## ordered Ba₂SrAl₀.₅Ga₀.₅O (I4/mmm)
DFT (r2SCAN) results
θ_D from the mean sound velocity: 228.2 K

## In₂BiO₂ (Fmmm)
hybrid DFT (HSE06) results
average DOS within approximately ±0.4 eV of the Fermi level: 0.247 states/eV per atom